Simulation summary

1. Ga2O3 in the amorphous phase, O atom (bonded to 3 Ga; to 4 Ga without the defect; 2.13 Å from the defect) at an O vacancy holding one H (charge +1; as H on metal; the missing O was bonded to 3 Ga; nearest metals Ga at 1.9 Å, Ga at 2.2 Å, Ga at 2.3 Å, Ga at 3.3 Å and Ga at 3.7 Å): r²SCAN (remark: not checked against measurements; a learned potential made the glass; without the cell's charged background, about 0.2 eV higher per unit of positive charge; with the core hole its sign may differ) ΔEB(O 1s, initial state) with respect to the pristine-film O average 0.34 eV, defect-induced initial-state shift in the O 1s binding energy of the same atom 0.15 eV
2. a-InGaZnO4 cooled at a rate of 270 × 10¹² K/s, O atom (bonded to 2 In and 2 Zn; to 1 In, 1 Ga and 1 Zn without the defect; 3.52 Å from the defect) at interstitial H (charge -1; as a hydroxyl; nearest metals In at 2.5 Å, In at 2.5 Å, In at 2.8 Å, Zn at 2.8 Å and In at 3.0 Å): r²SCAN (remark: not checked against measurements; a learned potential made the glass; metals trap two of the electrons, and in HSE06 such forms are almost never as stable as charge +1; without the cell's charged background, about 0.2 eV higher per unit of positive charge; with the core hole its sign may differ) ΔEB(O 1s, initial state) with respect to the pristine-film O average 0.00 eV, defect-induced initial-state shift in the O 1s binding energy of the same atom 0.01 eV
3. amorphous In-Ga-Zn-O (In:Ga:Zn = 4:2:3), O atom (bonded to 3 In; 2.37 Å from the defect) at interstitial H (charge +1; as a hydroxyl; nearest metals In at 2.6 Å, In at 2.7 Å, Zn at 2.9 Å, In at 3.2 Å and In at 3.3 Å): r²SCAN (remark: not checked against measurements; a learned potential made the glass; without the cell's charged background, about 0.2 eV higher per unit of positive charge; with the core hole its sign may differ) ΔEB(O 1s, initial state) with respect to the pristine-film O average 0.28 eV, defect-induced initial-state shift in the O 1s binding energy of the same atom 0.12 eV
4. amorphous ternary oxide containing indium and gallium in a mole ratio of 1 to 2, O atom (bonded to 1 In and 2 Ga; 3.55 Å from the defect) at an O vacancy holding two H (charge +2; as one H on metal and a hydroxyl; the missing O was bonded to 4 Ga; nearest metals Ga at 1.8 Å, Ga at 2.0 Å, Ga at 2.2 Å, Ga at 2.2 Å and Ga at 3.3 Å): r²SCAN (remark: not checked against measurements; a learned potential made the glass; without the cell's charged background, about 0.2 eV higher per unit of positive charge; with the core hole its sign may differ) ΔEB(O 1s, initial state) with respect to the pristine-film O average 0.62 eV, defect-induced initial-state shift in the O 1s binding energy of the same atom 0.47 eV
5. amorphous In-Ga-Zn-O (In:Ga:Zn = 2:1:2), O atom (bonded to 2 In, 1 Ga and 1 Zn; 2.76 Å from the defect) at an O vacancy (charge 0; the missing O was bonded to 2 Ga and 1 Zn; nearest metals Ga at 1.4 Å, Ga at 1.7 Å, Zn at 2.0 Å, Zn at 3.0 Å and In at 3.2 Å): r²SCAN (remark: not checked against measurements; a learned potential made the glass; with the core hole its sign may differ) ΔEB(O 1s, initial state) with respect to the pristine-film O average 0.15 eV, defect-induced initial-state shift in the O 1s binding energy of the same atom -0.10 eV
6. amorphous In-Ga-Zn oxide (In:Ga:Zn = 2:1:1), O atom (bonded to 3 In and 1 Zn; 3.83 Å from the defect) at interstitial H (charge +1; as a hydroxyl; nearest metals Ga at 2.4 Å, In at 2.5 Å, Zn at 2.6 Å, In at 2.6 Å and Zn at 3.0 Å): r²SCAN (remark: not checked against measurements; a learned potential made the glass; without the cell's charged background, about 0.2 eV higher per unit of positive charge; with the core hole its sign may differ) ΔEB(O 1s, initial state) with respect to the pristine-film O average -0.09 eV, defect-induced initial-state shift in the O 1s binding energy of the same atom -0.04 eV
7. amorphous In-Ga-Zn oxide (In:Ga:Zn = 10:1:1), O atom (bonded to 2 In and 2 Zn; 3.97 Å from the defect) at an O vacancy (charge +2; the missing O was bonded to 2 In and 1 Ga; nearest metals In at 2.0 Å, In at 2.2 Å, Ga at 2.3 Å, In at 3.6 Å and Zn at 3.8 Å): r²SCAN (remark: not checked against measurements; a learned potential made the glass; includes a lasting rearrangement of the glass; without the cell's charged background, about 0.2 eV higher per unit of positive charge; with the core hole its sign may differ) ΔEB(O 1s, initial state) with respect to the pristine-film O average -0.64 eV, defect-induced initial-state shift in the O 1s binding energy of the same atom -0.10 eV
8. amorphous ternary oxide containing indium and zinc in a mole ratio of 1 to 1, O atom (bonded to 3 In and 1 Zn; 3.91 Å from the defect) at interstitial H (charge -1; as a hydroxyl; nearest metals In at 2.6 Å, In at 2.7 Å, In at 2.7 Å, Zn at 2.9 Å and Zn at 3.1 Å): r²SCAN (remark: not checked against measurements; a learned potential made the glass; metals trap two of the electrons, and in HSE06 such forms are almost never as stable as charge +1; includes a lasting rearrangement of the glass; without the cell's charged background, about 0.2 eV higher per unit of positive charge; with the core hole its sign may differ) ΔEB(O 1s, initial state) with respect to the pristine-film O average -0.05 eV, defect-induced initial-state shift in the O 1s binding energy of the same atom -0.15 eV
9. amorphous In-Ga-Zn-O (In:Ga:Zn = 1:3:2), O atom (bonded to 3 Ga; 3.29 Å from the defect) at an O vacancy holding one H (charge -1; as H on metal; the missing O was bonded to 1 In, 1 Ga and 2 Zn; nearest metals Zn at 1.4 Å, Ga at 1.6 Å, Zn at 2.3 Å, In at 2.4 Å and Ga at 3.4 Å): r²SCAN (remark: not checked against measurements; a learned potential made the glass; it may ionize in a larger cell; metals trap two of the electrons, and in HSE06 such forms are almost never as stable as charge +1; without the cell's charged background, about 0.2 eV higher per unit of positive charge; with the core hole its sign may differ) ΔEB(O 1s, initial state) with respect to the pristine-film O average -0.40 eV, defect-induced initial-state shift in the O 1s binding energy of the same atom -0.07 eV
10. amorphous In-Ga-Zn oxide (In:Ga:Zn = 3:1:1), O atom (bonded to 2 In, 1 Ga and 1 Zn; to 2 In and 1 Ga without the defect; 2.77 Å from the defect) at interstitial H (charge +1; as a hydroxyl; nearest metals Zn at 2.5 Å, In at 2.7 Å, Zn at 2.7 Å, In at 2.8 Å and Zn at 2.8 Å): r²SCAN (remark: not checked against measurements; a learned potential made the glass; without the cell's charged background, about 0.2 eV higher per unit of positive charge; with the core hole its sign may differ) ΔEB(O 1s, initial state) with respect to the pristine-film O average 0.43 eV, defect-induced initial-state shift in the O 1s binding energy of the same atom 0.60 eV
11. amorphous In-Ga-Zn-O (In:Ga:Zn = 3:2:1), O atom (bonded to 1 In and 2 Ga; 3.09 Å from the defect) at an O vacancy holding two H (charge 0; as two H on metals; the missing O was bonded to 2 In, 1 Ga and 1 Zn; nearest metals Zn at 1.9 Å, Ga at 2.1 Å, In at 2.5 Å, In at 3.1 Å and In at 3.6 Å): r²SCAN (remark: not checked against measurements; a learned potential made the glass; with the core hole its sign may differ) ΔEB(O 1s, initial state) with respect to the pristine-film O average 0.07 eV, defect-induced initial-state shift in the O 1s binding energy of the same atom 0.00 eV
12. amorphous In-Ga-Zn-O (In:Ga:Zn = 1:1:4), O atom (bonded to 1 In, 1 Ga and 2 Zn; 3.27 Å from the defect) at an O vacancy holding one H (charge -1; as H on metal; the missing O was bonded to 1 Ga and 2 Zn; nearest metals Zn at 1.6 Å, Zn at 1.7 Å, Zn at 2.1 Å, Zn at 2.2 Å and Zn at 3.3 Å): r²SCAN (remark: not checked against measurements; a learned potential made the glass; it may ionize in a larger cell; metals trap two of the electrons, and in HSE06 such forms are almost never as stable as charge +1; includes a lasting rearrangement of the glass; without the cell's charged background, about 0.2 eV higher per unit of positive charge; with the core hole its sign may differ) ΔEB(O 1s, initial state) with respect to the pristine-film O average 0.40 eV, defect-induced initial-state shift in the O 1s binding energy of the same atom -0.34 eV